Calculated properties

## CoCrP2 (#26), neutral V_{Co} center, 32-atom host supercell
r2SCAN results
density of electronic states g(E) within roughly 0.4 eV on either side of the Fermi level: 0.423 states/eV per atom
spin polarization P close to the Fermi level: -8.16 %
net spin magnetic moment per cell: 9.917 μ_B
maximum spin magnetic moment on a single atom: 1.706 μ_B

## orthorhombic Cu2GeSe3 (#44), As_{Se} center (next to 3 Cu and 1 Ge), 1 out of 15
HSE06 results
density of electronic states g(E) within roughly 0.4 eV on either side of the Fermi level: 0.145 states/eV per atom

## VW2GeSi5 (#107)
HSEsol results
density of electronic states g(E) within roughly 0.4 eV on either side of the Fermi level: 0.204 states/eV per atom

## AuCuZn2 (#59), Mn_{Cu} center, 1 out of 8
vdW-DF-C09 results
density of electronic states g(E) within roughly 0.4 eV on either side of the Fermi level: 0.304 states/eV per atom
spin polarization P close to the Fermi level: -8.10 %
net spin magnetic moment per cell: 3.594 μ_B
maximum spin magnetic moment on a single atom: 3.541 μ_B

## RuCoAg2 (#164)
PBEsol+SOC results
density of electronic states g(E) within roughly 0.4 eV on either side of the Fermi level: 1.016 states/eV per atom
maximum spin magnetic moment on a single atom: 1.770 μ_B
largest magnitude of the atomic orbital moment μL: 0.107 μ_B

## Zr5S2 (#2)
GFN1-xTB (tight binding) results
density of electronic states g(E) within roughly 0.4 eV on either side of the Fermi level: 2.977 states/eV per atom

## Ba3Ga2Si2 (#12), In_{Si} center, 1 out of 10
r2SCAN+SOC results
density of electronic states g(E) within roughly 0.4 eV on either side of the Fermi level: 0.431 states/eV per atom

## CaLa2CoO6 (R-3), neutral La vacancy, 30-atom cell
HSE06 results
density of electronic states g(E) within roughly 0.4 eV on either side of the Fermi level: 0.237 states/eV per atom
spin polarization P close to the Fermi level: -34.60 %
net spin magnetic moment per cell: 5.999 μ_B
maximum spin magnetic moment on a single atom: 1.966 μ_B

## SrIrNi (#74), Fe_{Ir} center, 1 out of 12
PBEsol results
density of electronic states g(E) within roughly 0.4 eV on either side of the Fermi level: 0.811 states/eV per atom
spin polarization P close to the Fermi level: -9.50 %
net spin magnetic moment per cell: 3.695 μ_B
maximum spin magnetic moment on a single atom: 2.657 μ_B

## Fe2Co3Pt2Ni (#5), Ag_{Ni} center, 1 out of 4
EV93 results
density of electronic states g(E) within roughly 0.4 eV on either side of the Fermi level: 0.853 states/eV per atom
spin polarization P close to the Fermi level: -58.94 %
net spin magnetic moment per cell: 48.31 μ_B
maximum spin magnetic moment on a single atom: 2.920 μ_B

## Ti3Ru4Al (#47), neutral Ru_{Al} center, 32-atom host supercell
r2SCAN results
remark: doubtful: the average over energy may be far from the value at the Fermi level itself, and can even change the other way
density of electronic states g(E) within roughly 0.4 eV on either side of the Fermi level: 0.361 states/eV per atom

## La2Ir3AgGa4 (P-4m2)
r2SCAN+SOC results
density of electronic states g(E) within roughly 0.4 eV on either side of the Fermi level: 0.653 states/eV per atom

## CuCoGaO4 (Imma), Pb substituting for Co, 1 in 4
WC results
remark: not the ground state
density of electronic states g(E) within roughly 0.4 eV on either side of the Fermi level: 0.597 states/eV per atom
spin polarization P close to the Fermi level: -8.26 %
net spin magnetic moment per cell: 8.512 μ_B
maximum spin magnetic moment on a single atom: 2.617 μ_B

## Ta5CdS12 (P3), far pair
LDA results
density of electronic states g(E) within roughly 0.4 eV on either side of the Fermi level: 0.374 states/eV per atom

## WTi2Si2C5 (R3m), N substituting for C (site 5 of 5), 5% N
MN15-L results
remark: doubtful: a reported test of magnetic order or of stability may not show what is said of it
density of electronic states g(E) within roughly 0.4 eV on either side of the Fermi level: 0.172 states/eV per atom

## NbB3 (C2/c), W substituting for Nb, 25% W
vdW-DF2 results
density of electronic states g(E) within roughly 0.4 eV on either side of the Fermi level: 0.263 states/eV per atom

## Pd3Ni7 (#187), Fe_{Ni} center (site 2 of 4), 14.3% Fe doping
r2SCAN results
density of electronic states g(E) within roughly 0.4 eV on either side of the Fermi level: 1.205 states/eV per atom
spin polarization P close to the Fermi level: -61.81 %
net spin magnetic moment per cell: 8.232 μ_B
maximum spin magnetic moment on a single atom: 2.990 μ_B

## RuTlOCl4, Se_{Cl} center in a sheet, 1 out of 16
HSE06 results
density of electronic states g(E) within roughly 0.4 eV on either side of the Fermi level: 0.228 states/eV per atom

## TiCo5 (#8)
PBEsol results
density of electronic states g(E) within roughly 0.4 eV on either side of the Fermi level: 1.149 states/eV per atom
spin polarization P close to the Fermi level: -24.27 %
maximum spin magnetic moment on a single atom: 1.271 μ_B

## eta-Ti4Ni2O
r2SCAN results
density of electronic states g(E) within roughly 0.4 eV on either side of the Fermi level: 0.747 states/eV per atom
spin polarization P close to the Fermi level: 21.28 %
maximum spin magnetic moment on a single atom: 0.468 μ_B

## Au4Cu (#139), neutral Au_{Cu} center, 25-atom host supercell
HSE12 results
remark: doubtful
density of electronic states g(E) within roughly 0.4 eV on either side of the Fermi level: 0.199 states/eV per atom

## Sr2N2I (#15), P_{N} center, 1 out of 12
r2SCAN results
density of electronic states g(E) within roughly 0.4 eV on either side of the Fermi level: 0.401 states/eV per atom

## Ta5Al3 (#65), Nb_{Ta} center (site 1 of 3), 1 out of 20
r2SCAN results
density of electronic states g(E) within roughly 0.4 eV on either side of the Fermi level: 0.564 states/eV per atom

## fluorite-type CoSi2 (#225), Ni_{Si} center, 1 out of 32
r2SCAN results
density of electronic states g(E) within roughly 0.4 eV on either side of the Fermi level: 0.388 states/eV per atom